Si$_2$BAs [I$\bar{4}$2d, #122] by DFT-r2SCAN → electrons per atom (filled shells, As 4p) 3.6, band centre from the valence band top (filled shells, As 4p) -4.13 eV